Simulation summary

We ran AMSET without the carriers' screening of phonons (r2SCAN's bands fitted to HSE06's, with spin-orbit coupling) on MgTe<sub>2</sub> (Pnnm, No. 58) (temperature: 900, bands: hse06, carriers: electrons, doping: 19) and found that its share of polar phonons in the pure crystal's scattering of electrons at 900 K is 84 %, its rate at which polar phonons scatter electrons in the pure crystal at 900 K is 197.2 per ps, its conductivity with 10¹⁹ electrons per cm³ at 900 K by AMSET is 20 S/cm and its Seebeck coefficient with 10¹⁹ electrons per cm³ at 900 K by AMSET is -490 μV/K.
We ran r2SCAN's bands fitted to HSE06's (with spin-orbit coupling) on Cd<sub>2</sub>Se<sub>3</sub>S (Pm, No. 6) and found that its band gap of the bands used, in HSE06 with spin-orbit coupling is 0.97 eV.
We ran DFT-r2SCAN on Gd2ZrO5 (Cmcm) and found that its energy of formation is -3.70 eV/atom.
When Be<sub>4</sub>Te<sub>3</sub>Se (P-43m, No. 215) (temperature: 300) is calculated with DFT-r2SCAN, the lattice thermal conductivity in its best direction at 300 K by the Boltzmann equation in r2SCAN is 40.32 W/(m K), the mean lattice thermal conductivity with one isotope of each element at 300 K by the Boltzmann equation in r2SCAN is 53.69 W/(m K), the share of the heat-carrying phonons' scattering that is by four-phonon collisions at 300 K by the Boltzmann equation in r2SCAN is 5.7 %, the free path beyond which half of the heat is carried at 300 K by the Boltzmann equation in r2SCAN is 148.3 nm, the lattice thermal conductivity along a at 300 K by the Boltzmann equation in r2SCAN is 40.32 W/(m K) and the lattice thermal conductivity along b at 300 K by the Boltzmann equation in r2SCAN is 40.32 W/(m K).
We ran r2SCAN+DMFT at 600 K on Ca2CuN2 (I4/mmm) (double counting: following, bands: r2scan, kelvin: 600) and found that its resistivity's change with a tenth of the assumed scattering rate is 89 %.
We ran DFT-r2SCAN on TiSnF<sub>6</sub> (P1, No. 1) and found that its density is 4.03 g/cm³, its energy above competing phases is 15 meV/atom and its cohesive energy is 4.85 eV/atom.
When Hf<sub>2</sub>CH<sub>2</sub> (P-3m1, No. 164) is calculated with DFT-r2SCAN, the resistivity at 300 K of a square wire 8 nm wide in r2SCAN is 31.0 μΩ cm.
When MgZn<sub>3</sub>GaAsSe<sub>4</sub> (R3m, No. 160) (start: r²SCAN, carriers: electrons) is calculated with G0W0@r2SCAN, with spin-orbit coupling where it matters, averaged at 300 K, over all directions, the mean electron mass by G0W0 is 0.13 mₑ.
We ran DFT-r2SCAN on ZnAl<sub>3</sub>SiAs<sub>5</sub> (R3m, No. 160) and found that its net moment is 0.00 μB/atom.
When CaAs<sub>2</sub>O<sub>6</sub> (P-31m, No. 162) is calculated with fully quasi-harmonic phonons in HSE06 (with r2SCAN's k-mesh correction), the mean linear thermal expansion at 300 K in the full quasi-harmonic approximation by HSE06 is 6.5 10⁻⁶/K.
When Sc<sub>4</sub>ZrC<sub>2</sub>N<sub>3</sub> (R-3m, No. 166) is calculated with DFT-r2SCAN, the density is 4.66 g/cm³, the energy above competing phases is 75 meV/atom, the cohesive energy is 6.69 eV/atom and the states at Fermi level is 0.20 per eV per atom.
We ran DFT-r2SCAN on MnTiSe2 (P-6m2) and found that its largest atomic moment is 4.25 μB, its magnetisation is 0.00 T, its size of the spin polarisation at Fermi level is 0.00 % and its lead of parallel spins over the best other order is -47 meV per magnetic atom.
When 2H-LiNbS2 (P63/mmc) is calculated with r2SCAN+rVV10, the shear modulus is 65 GPa and the Young's modulus is 156 GPa.
When Ca<sub>3</sub>As<sub>2</sub>O<sub>6</sub> (P2<sub>1</sub>/c, No. 14) (temperature: 300) is calculated with Boltzmann equation in PET-MAD, on a structure that the potential relaxed and DFT didn't, the share of the lattice thermal conductivity that is tunnelling between modes at 300 K by the Boltzmann equation in a learned potential is 38.14 %, the share of the heat-carrying phonons' scattering that is by four-phonon collisions at 300 K by the Boltzmann equation in a learned potential is 8.0 %, the free path beyond which half of the heat is carried at 300 K by the Boltzmann equation in a learned potential is 8.3 nm, the lattice thermal conductivity along a at 300 K by the Boltzmann equation in a learned potential is 1.37 W/(m K), the lattice thermal conductivity along b at 300 K by the Boltzmann equation in a learned potential is 1.16 W/(m K) and the lattice thermal conductivity along c at 300 K by the Boltzmann equation in a learned potential is 1.29 W/(m K).
We ran HSE06, on the structure from r2SCAN on CuZnTiO<sub>4</sub> (Imma, No. 74) and found that its electronic permittivity is 4.67.
When Nd<sub>2</sub>GeSe (P4/mmm, No. 123) is calculated with DFT-r2SCAN, the product of λ and the phonons' mean square energy is 43 meV² and the logarithmic mean energy of the phonons that couple in r2SCAN is 15.3 meV.